Computed values

r²SCAN+rVV10 gives Zr2MoO6F2 (Cmm2) a static dielectric constant of 23.5. r²SCAN+D4 predicts that α-O2Te (#92) has a static dielectric constant of 21.5. In the lab, it shows a static permittivity of 23.4 (single crystal, 298 K).